First-principles data

DFT-r2SCAN predicts that orthorhombic NbRu6In5 [Cmmm] has an E_form of -0.12 eV/atom.
DFT-r2SCAN predicts that tetragonal TlNi2Se2 [I4/mmm] has an E_form of -0.31 eV/atom.
r2SCAN+U gives Ac4Cu3MnO12 [Im-3m] an E_form of -2.54 eV/atom.
r2SCAN+rVV10 gives monoclinic C10H12O4 [P21] an E_form of -0.37 eV/atom.
DFT-r2SCAN predicts that tetragonal HfV2Pd9 [I4/mmm] has an E_form of -0.46 eV/atom.
r2SCAN+rVV10 gives Pb2TeBr2 [P-3m1] an E_form of -0.79 eV/atom.
DFT-r2SCAN predicts that LaMnSi2 [Cmcm] has an E_form of -0.66 eV/atom.
r2SCAN+rVV10 predicts that rhombohedral K4CeBi3S8 [R-3m] has an E_form of -1.25 eV/atom.
r2SCAN+rVV10 gives AgHgBr6 [P-1] an E_form of -0.21 eV/atom.
DFT-r2SCAN gives LaCuAu3 [Cmcm] an E_form of -0.52 eV/atom.
DFT-r2SCAN gives BaMg2Ag2 [I4/mmm] an E_form of -0.14 eV/atom.
DFT-r2SCAN predicts that monoclinic Mo2Cr4Zn3C3 [C2/c] has an E_form of -0.01 eV/atom.
r2SCAN+U gives orthorhombic RbFeCr2O8 [Pnma] an E_form of -1.80 eV/atom.
DFT-r2SCAN predicts that tetragonal Ti2FeRh [P4/mmm] has an E_form of -0.56 eV/atom.
r2SCAN+rVV10 gives Ba6BiSb2I3 [C2/m] an E_form of -1.64 eV/atom.
DFT-r2SCAN predicts that tetragonal Ba5Ca4 [I4/mmm] has an E_form of 0.03 eV/atom.